DFT results

DFT (r2SCAN) predicts that Ir self-diffusion along the coincidence interface of Ir(111) with Ti(0001) (matched at 16:13 surface cells, rotated by 13.9°, Ti strained by 2.7% and 2.7%) (remark: this method missed its lab check; an idealized interface; metastable, as the host can rebuild around the defect; the interface's composition is only metastable; a lower structure of the clean boundary exists) has a migration barrier of the Ir vacancy (along [-101]) of 2.09 eV, a migration barrier of the Ir vacancy (along [1-21]) of 2.09 eV, a migration barrier of the Ir self-interstitial (along [-101]) of 0.99 eV and a migration barrier of the Ir self-interstitial (along [1-21]) of 0.99 eV.

DFT (r2SCAN) gives GB self-diffusion in fcc-Ir along the Σ9(221)[1-10] STGB (remark: this method missed its lab check) a migration barrier of the Ir vacancy (along [1-10]) of 1.43 eV, a migration barrier of the Ir vacancy (along [11-4]) of 1.56 eV, a migration barrier of the Ir self-interstitial (along [1-10]) of 1.47 eV and a migration barrier of the Ir self-interstitial (along [11-4]) of 1.90 eV.

DFT (r2SCAN) gives Ir self-diffusion along the coincidence interface of Ir(111) with N-terminated TiN(111) (matched at 16:13 surface cells, rotated by 13.9°, TiN strained by 0.8% and 0.8%) (remark: this method missed its lab check; an idealized interface) a migration barrier of the Ir vacancy (along [-101]) of 1.86 eV, a migration barrier of the Ir vacancy (along [1-21]) of 1.86 eV, a migration barrier of the Ir self-interstitial (along [-101]) of 1.64 eV and a migration barrier of the Ir self-interstitial (along [1-21]) of 1.64 eV.

DFT-PBEsol gives Ir self-diffusion along the coherent interface of Ir(111) with Ru(0001) (matched at 1:1 surface cells, rotated by 0°, Ru strained by 0.5% and 0.5%) (remark: the same calculation in r2SCAN missed its lab check; an idealized interface) a migration barrier of the Ir vacancy (along [-101]) of 2.73 eV and a migration barrier of the Ir vacancy (along [1-21]) of 2.73 eV.